DFT results

r²SCAN+rVV10 gives NaNiSe$_{2}$ [#166] a ratio of Se(p) PDOS to total DOS at E$_{F}$ of 71 %. r²SCAN predicts that Mo$_{5}$Ni$_{2}$Se$_{13}$ [#187] has a ratio of Se(p) PDOS to total DOS at E$_{F}$ of 52 %. r²SCAN gives Na$_{2}$Rh$_{3}$Se$_{6}$ [#12] a ratio of Se(p) PDOS to total DOS at E$_{F}$ of 68 %. r²SCAN predicts that PbPt$_{3}$Se$_{5}$ [#157] has a ratio of Se(p) PDOS to total DOS at E$_{F}$ of 62 %. r²SCAN+rVV10 gives ordered KTa$_{0.5}$Nb$_{0.5}$Se$_{3}$ [#8] a ratio of Se(p) PDOS to total DOS at E$_{F}$ of 71 %. r²SCAN+rVV10 predicts that CoRh$_{2}$Se$_{4}$ [#12] has a ratio of Se(p) PDOS to total DOS at E$_{F}$ of 39 %. r²SCAN+rVV10 gives wilkmanite (Ni$_{3}$Se$_{4}$) [#12] a ratio of Se(p) PDOS to total DOS at E$_{F}$ of 58 %. r²SCAN+rVV10 predicts that NiSe$_{7}$Ta$_{2}$ [#12] has a ratio of Se(p) PDOS to total DOS at E$_{F}$ of 51 %. r²SCAN+rVV10 gives CuSc2Se4 [Fd-3m] a ratio of Se(p) PDOS to total DOS at E$_{F}$ of 66 %.